[PBEsol on HSE06 geometries] diamond cubic Si, nearest-neighbor B_Si–In_Si pair, charge -1, spin 1/2, about C3v symmetry, nucleus: Si with 4 Si at 2.35 to 2.36 Å, 6.25 Å from the atom with the most spin, mean of 3 alike (remark: the isotropic part lacks core polarization): A_iso(²⁹Si) = -4.18 MHz, anisotropic ²⁹Si hyperfine constant b (A∥ = a + 2b) = -2.74 MHz
[HSE06] 4H-SiC (space group P6_3mc), nearest-neighbor Va_C–Va_Si pair, 4H polytype, charge -1, spin 1/2, on the quasi-cubic site of C and the quasi-cubic site of Si, about Cs symmetry, nucleus: Si with 4 C at 1.82 to 1.90 Å, 1.82 Å from the atom with the most spin, mean of 2 alike (remark: the isotropic part lacks core polarization): A_iso(²⁹Si) = 31.3 MHz, anisotropic ²⁹Si hyperfine constant b (A∥ = a + 2b) = 0.77 MHz
[DD-PBE0 on HSE06 geometries] beta-Si3N4, N_i defect, charge 0, spin 1/2, about Cs symmetry, nucleus: Si with 4 N at 1.68 to 1.71 Å, 1.68 Å from the atom with the most spin (remark: the isotropic part lacks core polarization): A_iso(²⁹Si) = 17.5 MHz, anisotropic ²⁹Si hyperfine constant b (A∥ = a + 2b) = -1.13 MHz